DFT results

We ran r²SCAN+rVV10 on the etch step (*O)2SiF2 + HF(g) → (*O)SiF3 + *OH (HF breaking the Si-O back bond; once the site has reacted with 1 HF) on α-quartz SiO2(10-10) with 7.6 vicinal silanols per nm² (1.31 nm² cell) (remark: this method missed its lab check on barriers) and found that its activation barrier (from the adsorbed state) is 1.52 eV, its transition-state energy (relative to the separated reactants) is 0.76 eV and its reverse barrier is 1.13 eV.